ωB97X-D3(BJ) run on gas-phase formation of BBr2Cl and SiBr(CH3)3 from BBr3 and SiCl(CH3)3 via ligand exchange finished: B–Br interatomic distance for the bond that reacts in the first reactant = 1.89 Å, BO_Mayer(B–Br) of the reacting bond in reactant 1 = 1.38, Hirshfeld partial charge on the B atom of the first reactant = 0.09 e, separation between the Si and Cl atoms of the second reactant's reacting bond = 2.08 Å, Mayer bond order in reactant 2 of the Si–Cl bond involved in the reaction = 1.09, Hirshfeld charge on Si in the second reactant = 0.39 e